Simulation summary

At the r2SCAN level, nitrogen-site germanium in CdCN2 (R-3m) (6.25% Ge substitution) shows a net spin moment of the cell of 1 μB and a largest spin moment on one atom of 0.089 μB.

At the TASK level, tin-site lead (site 4 of 5) in Sn5Ge3O8 (Pmm2) (1/10 substitution) shows a calculated widest gap near the Fermi level of 0.898 eV and a calculated gap between filled and empty levels of 0.898 eV.

According to r2SCAN, Pt substituting for Au (next to 9 Au and 3 Zn) in Au3Zn (R-3m) (16.7% Pt) has a density of states within about 0.4 eV of the Fermi level of 0.314 states/eV per atom.

At the TASK level, a sheet of W2NbS3Te3 (Cm) (N = 3 layers) (remark: doubtful) shows a work function of 4.76 eV.

At the PBEsol level, CuAg3Cl4 (I-42m) shows a lattice constant a of 5.737 Å and a lattice constant c of 11.41 Å.

At the PET-OMat-S (machine-learned potential) level, TaVPd2 (P4mm) shows a volume of 15.5 Å³ per atom.

According to GLLB-SC, Zr3S2Se4 (C2/m) has a hole mass (harmonic mean over directions) of 0.539 m_e.

According to LDA, In substituting for Al in Cr4AlB6 (Cmmm) (1 in 4) has a density of states within about 0.4 eV of the Fermi level of 0.577 states/eV per atom.

According to LDA, ZnCo2Hf2 (Immm) (remark: doubtful: it includes the strain energy of another functional's geometry) has a formation energy of -0.43 eV per atom.

At the HSE06 level, the (110) surface plane of Sn6Au3NiPd2 (C2/m) (d_slab = 12.1 Å) shows a density of states within about 0.2 eV of the Fermi level of 0.412 states/eV per atom.

At the r2SCAN level, BiPt4Sb3As4 (R3) shows a density of states within about 0.4 eV of the Fermi level of 0.129 states/eV per atom and an energy of mixing from PtSbAs and PtBiAs in the P213 structure of 6.078 meV/atom.

At the HSEsol level, the (110) surface plane of TaMg2N3 (C2/c) (d_slab = 5.0 Å) shows an ionization energy of 5.10 eV.

According to r2SCAN, a neutral missing iridium atom in Ir2RuNb (P4/mmm) (32-atom supercell) has a mean outward shift of the defect site's first shell of neighbours of -0.023 Å and a largest shift of a host atom of 0.052 Å.

At the r2SCAN level, Sn substituting for Al in La2PtAl3 (R-3m) (1 in 12) shows a substitution energy of -0.03 eV.

At the r2SCAN level, Cs5AuAsP (R3m) shows a volume of 39.3 Å³ per atom.

According to HSE06, neutral antisite platinum on the lanthanum sublattice (next to 7 Pt) in AuPt3La4 (Pmm2) (32-atom supercell) has a density of states within about 0.4 eV of the Fermi level of 0.589 states/eV per atom.

At the r²SCAN+D3(BJ) level, the (11-20) surface plane of Hf3O (P6_322) (d_slab = 13.8 Å) (remark: doubtful: it includes the strain energy of another functional's geometry) shows a surface energy of 2.90 J/m².

At the rev-vdW-DF2 level, neutral interstitial ruthenium in RuLa2Si (R3m) (28-site supercell, all Δμ = 0 relative to the elemental phases) (remark: doubtful: it includes the strain energy of another functional's geometry) shows a formation energy of -0.07 eV.

According to HSE06, FeAc2LiO6 (Fm-3m) (remark: not the ground state) has a calculated widest gap near the Fermi level of 2.389 eV, a calculated gap between filled and empty levels of 2.389 eV and a largest spin moment on one atom of 2.751 μB.

At the r2SCAN level, the (11-20) surface plane of TiNb3C2Ge2 (P3m1) (d_slab = 7.9 Å) shows a mean distance to the nearest neighbour of 2.240 Å, a distance between the film's outermost nuclei of 6.664 Å and a shortest distance between two atoms of 2.050 Å.

According to r²SCAN+SOC, the (100) surface plane of SnPd3 (I4/mmm) (d_slab = 8.1 Å) has a density of states within about 0.2 eV of the Fermi level of 0.453 states/eV per atom.

At the PBEsol level, a neutral missing tellurium atom (site 2 of 2) in Y8CGe3Te4 (R-3m) (32-atom supercell) (remark: doubtful: the moment doesn't fit the electron count, so bands are partly filled on this k-mesh) shows a net spin moment of the cell of 0.963 μB and a largest spin moment on one atom of 0.034 μB.

At the r2SCAN level, the (100) surface of Pb2CdS3 (Immm) (8.0 Å film) shows a surface energy of 0.42 J/m².

According to HISS, the (100) surface plane of CoPSe (P2_1/c) (d_slab = 11.1 Å) has an electron affinity of 4.25 eV.